Simulation summary

Cs2F5Mn (P4/mmm) was studied in r²SCAN+U, where its net magnetic moment μ equals 0.00 μB per atom. Within r2SCAN, ordered Cs0.75Li0.25Sn (Cmc21) is found to have a net magnetic moment μ of 0.00 μB per atom. Within PBE, Pd5Rh2Ru (R-3m) is found to have a net magnetic moment μ of 0.00 μB per atom. Be2I6Mn (Ibam) was studied in r²SCAN+U, where its net magnetic moment μ equals 0.00 μB per atom. Within r2SCAN, zircon-type yttrium orthoarsenate is found to have a net magnetic moment μ of 0.00 μB per atom. Within PBE, caesium nickel bromide (CsNiBr3) (P63/mmc) is found to have a net magnetic moment μ of 0.00 μB per atom. La2MnMoO6 (P21/c) was studied in r²SCAN+U (remark: the magnetic order is undecided), where its net magnetic moment μ equals 0.30 μB per atom. CaF6Mn2 (I4/mmm) was studied in r²SCAN+U, where its net magnetic moment μ equals 0.00 μB per atom. Br6HfRb2 (P63mc) was studied in r²SCAN+rVV10, where its net magnetic moment μ equals 0.00 μB per atom. Li7Sb2 (P-3m1) was studied in PBE, where its net magnetic moment μ equals 0.00 μB per atom. Within PBE, Co2Ge2Hf (I4/mmm) is found to have a net magnetic moment μ of 0.00 μB per atom. GeLuMn (Pnma) was studied in r2SCAN, where its net magnetic moment μ equals 0.00 μB per atom.